Computed values

| Compound | Space group | System | Theory | Remark | Result |
|---|---|---|---|---|---|
| rhombohedral S2 Sc3 Te2 | R3̄m | - | r2SCAN+rVV10 | - | atomic volume 23.2 Å³ per atom |
| Hf4AuC2N | R-3m | (0001) surface | DFT (r2SCAN) | - | surface formation energy 1.80 J/m² |
| tetragonal Ba1 Li2 Te2 | I4/mmm | - | DFT (r2SCAN) | - | G-modulus 17 GPa; Young modulus 44 GPa |
| tetragonal Mg1 O4 Sn1 Zn1 | P4₁22 | - | G0W0@r2SCAN (with r2SCAN's spin-orbit coupling added) | - | smallest direct bandgap in single-shot GW (G₀W₀) with spin–orbit effects 4.91 eV; calculated G0W0+SOC direct–fundamental gap difference 0.18 eV |
| TiGeSi | Cmcm | compare: mixture | LDA against the same mixture relaxed again | - | LDA energy relative to the mixture of competing phases -29 meV/atom |
| rhombohedral Be2 Er3 Ni7 | R3̄m | - | DFT (r2SCAN) | - | K0 143 GPa |
| tetragonal Hf2 Mg1 Pt2 | P4/mbm | - | DFT (r2SCAN) | - | G-modulus 50 GPa; Young modulus 135 GPa |
| orthorhombic Rh2 Sc1 Si1 | Cmcm | - | DFT (r2SCAN) | - | atomic volume 14.9 Å³ per atom |
| Be8MnAl7Si8N24 | P1 | - | hybrid DFT (HSE06) | - | calculated band gap 2.96 eV |
| cubic Al1 Fe3 (110) surface | Fm3̄m | - | RPBE | - | hydrogen adsorption energy calculated with the RPBE functional -0.63 eV; CH₃ adsorption energy using the revised PBE functional of Hammer, Hansen and Nørskov 0.57 eV; difference in adsorption energy (H minus CH₃) calculated with the RPBE functional -1.20 eV |
| orthorhombic Ir1 O3 Sc1 | Pnma | - | DFT (r2SCAN) | - | formation energy from the elements -2.19 eV/atom |
| Sm2TmSi2 | P4/mbm | interstitial O | DFT (r2SCAN) | 4f moments left out | binding energy of a single interstitial O atom 6.18 eV; relaxation volume of one O interstitial -0.7 Å3; net cell magnetic moment change ΔM for one added O atom -0.29 μB |